Simulation summary

Al3 Ga2 In1 P6 in #115, Ga$_\text{Al}^{0}$ (site 1 of 2), 24-atom supercell, referenced to the pure elements | r²SCAN | defect formation energy: 0.44 eV
In1 S1 Se1 in #14, Va$_\text{Se}^{0}$, 24-atom supercell, referenced to the pure elements | PBEsol | defect formation energy: 0.94 eV
ZrTiI4, neutral Ti-on-Zr antisite in a sheet, 36-atom cell, from the pure elements | PET-OMat-S+D3(BJ) (machine-learned potential) | defect formation energy: 0.60 eV
Al4 As1 P2 Sb1 in #38, Va$_\text{P}^{0}$, 48-atom supercell, referenced to the pure elements | HSE06 (remark: doubtful: it includes the strain energy of another functional's geometry) | defect formation energy: 4.03 eV
Hf1 Mg1 O4 Zn1 in #74, Zn$_\text{Mg}^{0}$, 28-atom supercell, referenced to the pure elements | optB88-vdW (remark: doubtful: it includes the strain energy of another functional's geometry) | defect formation energy: 3.01 eV
KInTe2 in I4/mcm, neutral Te-on-In antisite, 32-atom cell, from the pure elements | PBEsol | defect formation energy: 2.12 eV
Hg2STe in I-42d, neutral Te-on-Hg antisite, 32-atom cell, from the pure elements | HSE06 (remark: doubtful: it includes the strain energy of another functional's geometry) | defect formation energy: 2.13 eV
Co1 Rh1 Ta1 Zn1 in #216, Va$_\text{Zn}^{0}$, 32-atom supercell, referenced to the pure elements | SevenNet-0 (machine-learned potential) | defect formation energy: 1.39 eV
As2 Ge3 P1 in #12, Li$_\text{i}^{0}$, 36-atom supercell, referenced to the pure elements | r²SCAN (remark: doubtful: it includes the strain energy of another functional's geometry) | defect formation energy: -0.29 eV
Ni5 Zn7 Zr1 in #5, Va$_\text{Zn}^{0}$ (next to 5 Ni, 8 Zn and 1 Zr), 26-atom supercell, referenced to the pure elements | OFR2 (remark: doubtful: it includes the strain energy of another functional's geometry) | defect formation energy: 1.53 eV
Al1 Au4 P10 in #160, Al$_\text{Au}^{0}$ (4-fold site), 30-atom supercell, referenced to the pure elements | r²SCAN | defect formation energy: 0.10 eV
Ir4 Ni5 in #139, Va$_\text{Ni}^{0}$ (next to 8 Ir and 4 Ni), 27-atom simulation cell, Ni-rich chemical potentials | r²SCAN+rVV10 | defect formation energy: 1.37 eV
Pd1 Si2 Ti2 in #127, Va$_\text{Ti}^{0}$, 30-atom supercell, referenced to the pure elements | HSE06 (remark: doubtful: it includes the strain energy of another functional's geometry) | defect formation energy: 2.85 eV
Ga2 Sn1 Sr5 in #69, Va$_\text{Sr}^{0}$ (8-fold site), 32-atom supercell, referenced to the pure elements | r²SCAN-L (remark: doubtful: it includes the strain energy of another functional's geometry) | defect formation energy: 1.46 eV
Ba4CaAl5Sn in P-6m2, neutral Ba vacancy (14-fold site), 33-atom cell, from the pure elements | r²SCAN | defect formation energy: 1.76 eV
NaBiHf2O6 in Imm2, neutral O vacancy (site 1 of 3), 30-atom cell, from the pure elements | SevenNet-l3i5 (machine-learned potential) | defect formation energy: 5.59 eV